Computed values

At the G₀W₀@r2SCAN level, BiTa3O9 (Pnma) (gap: G0W0) shows a minimum vertical gap from one-shot GW before the excitonic correction of 4.44 eV.
At the G₀W₀@r2SCAN level, SrO₂ (I4/mmm, no. 139) shows a minimum vertical gap from one-shot GW before the excitonic correction of 5.91 eV.
At the G₀W₀@r2SCAN level, monoclinic InNbO₄ shows a minimum vertical gap from one-shot GW before the excitonic correction of 5.20 eV.
At the G₀W₀@r2SCAN level, Ti₃SnO₈ (Cmmm, no. 65) (gap: G0W0) shows a minimum vertical gap from one-shot GW before the excitonic correction of 3.46 eV.
According to G₀W₀@r2SCAN, Ba₃In₄O₉ (R32, no. 155) has a minimum vertical gap from one-shot GW before the excitonic correction of 3.52 eV.
According to G₀W₀@r2SCAN, SnO(SeO₄) (C2/c, no. 15) (gap: G0W0) has a minimum vertical gap from one-shot GW before the excitonic correction of 4.60 eV.
According to G₀W₀@r2SCAN, α-quartz GeO2 (P3121) has a minimum vertical gap from one-shot GW before the excitonic correction of 6.75 eV.
According to G₀W₀@r2SCAN, scheelite-type CaZnF₄ has a minimum vertical gap from one-shot GW before the excitonic correction of 9.98 eV.